Computed values

Compound & Space group & Functional & Remark & Result \\
\hline
Zr$_{2}$Pd$_{4}$GaAl & No. 164 & r2SCAN meta-GGA & metallic, and in good metals electrons carry most of the heat & K/G 3.15; compressional wave velocity 5.14 km/s; transverse elastic wave velocity v$_{t}$ 2.43 km/s; average sound velocity 2.73 km/s; Debye temperature θ$_{D}$ 316 K; minimum phonon thermal conductivity 0.84 W/mK \\
FrLuPo$_{2}$ & No. 166 & r2SCAN+rVV10 shifted to the HSE06 gap & - & refractive index in the long-wavelength limit 2.71; electronic contribution to the dielectric constant 7.36; RI at 589 nm 3.21; static electronic birefringence 0.082; Δn at 589 nm 0.042; threshold energy for direct absorption of 1 per micrometer 1.95 eV \\
Ti10CuSb5 & I422 & r2SCAN meta-GGA & - & N(E$_{F}$) with SOC 0.66 per eV per atom \\
kappa-phase Zr$_{9}$Re$_{4}$B & - & r2SCAN meta-GGA & - & 4d orbital population per Zr atom (occupied states) 3.0; mean energy of the filled zirconium 4d states measured from the Fermi level -1.85 eV; 5d orbital population per Re atom (occupied states) 5.9; mean energy of the filled rhenium 5d states measured from the Fermi level -2.70 eV; 2p orbital population per B atom (occupied states) 2.7; mean energy of the filled boron 2p states measured from the Fermi level -2.18 eV \\
TaV$_{3}$Mn$_{4}$ & No. 47 & r2SCAN meta-GGA & - & resistivity–mean free path product along the worst axis 13.0 ×10⁻¹⁶ Ω m²; spin polarisation of the current 16 % \\
KNaIn$_{2}$Cl$_{8}$ & No. 82 & r2SCAN+rVV10 & - & average volume of potassium atoms by Bader partitioning 19.7 Å³; average volume of sodium atoms by Bader partitioning 10.3 Å³; average volume of indium atoms by Bader partitioning 15.8 Å³; average volume of chlorine atoms by Bader partitioning 32.6 Å³ \\
C8H10CuNS & R3 & r2SCAN+rVV10 & - & K/G 2.16; compressional wave velocity 3.33 km/s; transverse elastic wave velocity v$_{t}$ 1.78 km/s; average sound velocity 1.99 km/s; Debye temperature θ$_{D}$ 278 K; minimum phonon thermal conductivity 0.84 W/mK \\
Cs$_{2}$OsF$_{6}$ & No. 139 & HSE06 hybrid DFT & - & computed band gap 2.35 eV \\